DFT results

At the r2SCAN level, KO3Br (#160) shows a harmonic mean of the directional hole effective masses of 1.455 m_0. According to PBE+D3(BJ), the Se_Cl defect in alpha-BeCl2 (with 12.5% selenium) has a net magnetic moment of the simulation cell (spin only) of 1 μB and a highest spin moment of any atom of 0.513 μB.